Computed values

DD-RSH-CAM run on Y3Al5O12 garnet, potassium on the yttrium site finished: distance from the K atom to its nearest neighbour, O (charge -2) = 2.49 Å, displacement of the K atom from the lattice site (charge -2) = 0.00 Å
DFT (r2SCAN) run on amorphous Ga-Zn oxide (Ga:Zn = 1:5), Zn atom (bonded to 4 O; 3.92 Å from the defect) at interstitial H (charge -1; as H on metal; nearest metals Zn at 1.6 Å, Zn at 1.7 Å, Zn at 3.1 Å, Zn at 3.5 Å and Ga at 3.5 Å) (remark: not checked against measurements; a learned potential made the glass; usually not the lowest form at this charge; includes a lasting rearrangement of the glass; without the cell's charged background, about 0.2 eV higher per unit of positive charge; with the core hole its sign may differ) finished: initial-state Zn 1s binding-energy shift (relative to its element's mean in the defect-free film) = 0.12 eV, initial-state Zn 1s binding-energy shift (relative to the same atom without the defect) = 0.24 eV
RPBE on r2SCAN+rVV10 geometries run on orthorhombic (Pca2_1) HfO2(001) ferroelectric capacitor with W(110) electrodes at zero bias, 8 cation planes thick, bcc W strained to fit the film, abrupt single-domain model, polarization counted from cubic fluorite, with 1/2 O added and 1/2 H added for each outermost cation at its top interface (remark: not checked against measurements; such voltages were far off in lab checks, mostly with the wrong sign) finished: built-in voltage (top electron barrier minus bottom, at zero displacement field) = -0.02 V
r2SCAN+rVV10 run on β-Si3N4(0001) covered with NH2 (6.0 nm⁻²) and NH (6.0 nm⁻²), band of the skeletal bend at CH bonded to two C (the 3rd highest in wavenumber of 3 such; one mode per cell) at the reacting site after the step N-H* + SiPh(OMe)3 → N-SiPh(OMe)2* + MeOH, 1.5 nm² cell (remark: the product may have lower forms; less sure, as it couples to atoms that were held) finished: share of the named motion in the band = 55 %
hybrid DFT (HSE06) run on ZnO, silver on the zinc site adjacent to gallium on the zinc site, charge +1, spin 1/2, about C1 symmetry, nucleus: O with 3 Zn at 1.94 to 1.99 Å and 1 Ag at 2.08 Å, 2.08 Å from the atom with the most spin finished: principal ¹⁷O hyperfine value (smallest in size) = 3.32 MHz, principal ¹⁷O hyperfine value (middle in size) = 3.62 MHz, principal ¹⁷O hyperfine value (largest in size) = -66.0 MHz, core-polarization part of the isotropic ¹⁷O hyperfine coupling = 19.6 MHz
DFT (r2SCAN) run on Ru (P63/mmc), cleavage fracture on a (0001) plane decorated with Co_Ru substitutional defects, 15.79 Co per nm² or 1 per primitive cell of the plane, neutral cell, cut between atomic planes 2.13 Å apart, with Co in the crystal before cleaving finished: Bader charge of Co = 0.17 e, shortest Co-Ru distance = 2.57 Å, magnetic moment of Co = 1.82 μB, expansion normal to the sheet = -0.27 Å
hybrid DFT (HSE06) run on vacant Si site near the interface between a pseudomorphic Si0.5Ge0.5 layer and its Si(001) substrate, 2.0 Å into the Si from interface 1, at a site bonded to 4 Si (remark: one site in one model; one charge is only metastable; a nearby site is lower; a lower state of another sort isn't counted; this method missed its lab check) finished: vertical level above valence band of Si0.5Ge0.5 (charge +1 to 0) = -0.19 eV, relaxation energy after the vertical transition (charge +1 to 0) = 0.24 eV, mass-weighted displacement ΔQ between the charge states (+1/0) = 6.2 amu^½ Å
hybrid DFT (HSE06) run on wurtzite AlN (P63mc), B on Al's site next to Ca on Al's site, charge +1, spin 1, about C1 symmetry, nucleus: B with 3 N at 1.45 to 1.54 Å, part of the defect, 2.82 Å from the atom with the most spin finished: quadrupole coupling eQVzz/h of ¹¹B = 3.48 MHz, field-gradient asymmetry η = 0.25, net spin on the atom (in its Voronoi cell) = -0.001 electrons, net p spin on the atom (in its PAW sphere) = -0.004 electrons
DFT (PBEsol) run on single Co adatom on Ti(0001) with both in-plane lattice constants reduced by 3% (remark: the program warned about an electronic state; functionals disagree on its spin; the clean slab's structure differs between functionals) finished: distance to the nearest Ti atom (at the easiest hop's saddle) = 2.15 Å, height above the clean surface's outermost atom (at the easiest hop's saddle) = 1.19 Å, magnitude of its Hirshfeld spin moment (at the easiest hop's saddle) = 0.01 μB
r2SCAN-D4/SMD//B3LYP-D4 with 12 explicit outer waters run on [Ce(H2O)8]³⁺(aq) + C4H4O5²⁻(aq) ⇌ [Ce(C4H4O5)(H2O)6]⁺(aq) + 2 H2O, ligand, in any protonation state: L-malate (remark: the same calculation in ωB97M-V/SMD missed its lab check; the method's mean absolute error on like measurements is 2.9 log units; Ce's f orbital was held fixed, which can move it by several kJ/mol) finished: log10 of the binding constant at 25 °C = 10.9
r2SCAN+rVV10//rev-vdW-DF2 run on the reaction cyclo[CCHCHCHCH]* + O* → cyclo[CCCHCHCH]* + OH* on Rh(100) (remark: the same calculation in rev-vdW-DF2 missed its lab check) finished: activation barrier from the separately adsorbed reactants = 1.19 eV
DFT (r2SCAN) run on HfZrO4 (Pc), C on O's site, on the O site with 1 Hf + 2 Zr neighbours at a mean 2.11 Å, net spin 1 μB at charge +1 and 0 μB at charge 0, in a metastable form at charge +1 (remark: one charge is never the lowest (negative U); such barriers missed their lab check, and real ones can be far lower) finished: classical capture barrier from the configuration-coordinate curves (electron capture at charge +1) = 0.48 eV, Marcus capture barrier (electron capture at charge +1) = 0.34 eV
r2SCAN with a full core hole run on a-InGaZnO (In:Ga:Zn = 1:4:1), O atom (neighbours Ga at 1.85 Å (which has 5 O), Ga at 1.86 Å (4 O), Zn at 2.05 Å (5 O), Ga at 2.07 Å (6 O)), defect-free, quenched sample 7, 1 eV broadening, energy scale calibrated to ZnO's measured peak (remark: not checked against measurements; a learned potential made the glass) finished: peak cross-section of the O K-edge absorption (1st of 4 peaks) = 1.46 Mb, peak cross-section of the O K-edge absorption (2nd of 4 peaks) = 0.63 Mb, peak cross-section of the O K-edge absorption (3rd of 4 peaks) = 0.59 Mb, peak cross-section of the O K-edge absorption (4th of 4 peaks) = 0.52 Mb
hybrid DFT (HSE06) run on α-Al2O3, lanthanum on the aluminum site adjacent to the oxygen vacancy, net spin 0 μB at charge +2 and 1 μB at charge +1, in a metastable form at charge +2 finished: mass-weighted displacement ΔQ between the charge states (+2/+1) = 2.33 amu^½ Å, largest displacement of an atom between the charge states (+2/+1) = 0.19 Å
optB88-vdW on rev-vdW-DF2 geometries run on bare rutile GeO2(110), ordered monolayer of the thiol C8H18S (R-SH → RS* + H*, R = octyl, H* on a surface anion) (remark: this kind of calculation missed its lab check; sensitive to the slab's thickness; at one density or more, not every molecule is bonded to the surface; at one density or more, protons moved, so the layer isn't quite the equation's product) finished: packing density with the lowest energy per molecule (out of 2.8, 3.74 and 4.2) = 2.80 molecules/nm²
hybrid DFT (HSE06) run on MgZnSe2 (P-4m2), boron on the selenium site, an ordered alloy (remark: a charge may not be stable; the host's gap may be too narrow) finished: transition level above valence band (-1/-2) = 2.80 eV, transition level below conduction band (-1/-2) = 0.14 eV
r2SCAN+rVV10//rev-vdW-DF2 run on elementary step Si2H6(ads) + I(ads) → SiH3SiH2(ads) + HI(ads) on tetragonal MoSi2(112) (Si termination) precovered with 5.6 I nm⁻², 1.24 nm² cell (remark: the same calculation in rev-vdW-DF2 missed its lab check on clean surfaces' barriers; the surface itself rearranges; the layer rearranges into a higher form than its reference, and a lower one may exist; the search may have missed a lower arrangement of the layer) finished: activation barrier from the separately adsorbed reactants = 1.37 eV, reverse activation barrier from the separately adsorbed products = 0.97 eV, energy of the transition state less that on the clean surface, both relative to the gas = 1.29 eV
r2SCAN molecular dynamics run on clean Mo(110) + 1.2 F/nm², recoil ejection of MoF from the surface, kick along the outward normal to the group MoF as a whole with ligands that it shared with its neighbours, which has 10 Mo-Mo and 2 F-Mo bonds to the surface and whose Mo lies 1.48 Å below the highest atom, 0.84 nm² cell at 0 K, one trajectory after a recoil of 9.008 eV finished: gain in potential energy (at 144.28 fs) = 7.51 eV, gain in potential energy (at 185.59 fs) = 7.42 eV, gain in potential energy (at 240.6 fs) = 7.62 eV
r2SCAN+rVV10 run on adsorbate-free InAs(001)-β2(2×4), neutral Al atom on In's site, 2.96 nm² cell finished: mean length of the Al atom's bonds to the host (in the second atomic layer (a fourfold site)) = 2.53 Å, mean length of the Al atom's bonds to the host (in the second atomic layer (a threefold site)) = 2.44 Å, mean length of the Al atom's bonds to the host (in the fourth atomic layer) = 2.47 Å, mean length of the Al atom's bonds to the host (in the sixth atomic layer) = 2.47 Å
optB88-vdW//rev-vdW-DF2 run on the reaction 7 Al(CH3CH(CH2)CH3)3(g) + 2 Ni(CH2CHCH2)2(g) → Ni2Al3(s) + 4 Al(CH3CH(CH2)CH3)2(CH2CHCH2)(g) + 13 CH3C(CH2)CH3(g) + 13/2 H2(g) (remark: this method missed its lab check, putting depositions too far uphill) finished: electronic reaction energy = 4.64 eV, reaction free energy with each gas at 1 bar (200 °C) = -7.31 eV, reaction free energy with each gas at 1 bar (300 °C) = -9.43 eV, reaction free energy with each gas at 1 bar (400 °C) = -11.56 eV
DFT (r2SCAN) run on amorphous In-Zn-O with In:Zn = 2:1, O atom (bonded to 2 In and 2 Zn; 3.72 Å from the defect) at an O vacancy (charge +2; the missing O was bonded to 2 In and 1 Zn; nearest metals Zn at 1.5 Å, In at 2.1 Å, Zn at 2.7 Å, In at 2.9 Å and Zn at 3.1 Å) (remark: not checked against measurements; a learned potential made the glass; without the cell's charged background, about 0.2 eV higher per unit of positive charge; with the core hole its sign may differ) finished: initial-state O 1s binding-energy shift (relative to its element's mean in the defect-free film) = -0.34 eV, initial-state O 1s binding-energy shift (relative to the same atom without the defect) = -0.15 eV
DFT (LDA) run on parallel-stacked bilayer MgCl2 sliding from AbC AbC to AbC BcA, sites lettered from the bottom, anions in capitals (remark: not checked against measurements) finished: lattice constant (fixed at the lone layer's) = 3.560 Å, sliding barrier (out of AbC AbC stacking) = 8.82 meV per unit cell, sliding barrier per area (out of AbC AbC stacking) = 0.803 meV/Å², sliding barrier (out of AbC BcA stacking) = 8.74 meV per unit cell, peak interlayer shear stress (out of AbC AbC stacking) = 204 MPa
RPBE run on oxygen vacancy (V_O) in the vicinity of the HfO2/Si(001) interface, 2.7 Å into the amorphous HfO2 from interface 1, the upper (001) face of Si against HfO2, total charge 0, reaction: the O vacancy + H2 → 2 H on its cations (remark: one path at one site in one model; the H2 is bound to the site; a doubtful saddle; no saddle lies above both ends; not checked against measurements) finished: energy of the transition state relative to the neutral site alone and H2 in the gas = 0.94 eV
RPBE run on Si at the Cu/rock-salt TaN coincidence interface (Cu(111) ∥ TaN(111), Ta-terminated), one solute atom per 0.72 nm², matched at 13:9 surface cells, rotated by 13.9°, TaN strained by -2.3% and -2.3% (remark: the same calculation in r2SCAN missed its lab check; an idealized interface, with no sites tried inside the TaN; the partner has distorted; the conductor would break within itself first) finished: Rice-Wang change in the work of separation per solute atom (negative if embrittling) (solute on the Cu fracture surface) = 0.32 eV